Simulation summary

r2SCAN+rVV10 predicts that the reaction SiH3CH3(g) → SiH2CH3* + H* (dissociative adsorption) at the two atoms of one dimer (bare Si and bare Si) on clean Si(001)-(2×1) surface with a nearby Sb atom in the nearest equivalent top site without a bond to the reaction site (slab model with a 2.36 nm² lateral cell) has a change in activation energy on including ZPE, with the adsorbed state as the initial state of -0.01 eV, a zero-point energy correction to the transition-state energy relative to the separated reactants of 0.01 eV, a ΔE_ZPE of adsorption, prior to reaction of 0.03 eV and a zero-point vibrational energy (ZPVE) correction to the reaction energy of the product relative to the separated reactants of 0.04 eV.
rev-vdW-DF2 with HSE06 band edges predicts that argon at an interstitial site in ferroelectric orthorhombic ZrO2 (chemical potentials referenced to the elemental phases) (remark: a lower state may be missing; not checked against measurements) has a formation energy ΔE_f with the Fermi level at the center of the bandgap of 6.44 eV and a thermodynamically stable charge state at E_F = E_VBM + E_g/2 of 0.00 e.
r2SCAN+rVV10 predicts that a single W adatom on bare RuAl(110) (remark: this method missed its lab check on metal adatoms; the slab's magnetism may be an artefact) has an E_ads (vs. isolated atom, negative = bound) of -6.248 eV.
r2SCAN+rVV10 gives Ni substituting for Se in free-standing monolayer 1T-PtSe2 (remark: depends on the cell's size; not checked against measurements) a formation energy when neutral (from fcc Ni and solid Se) of 2.21 eV.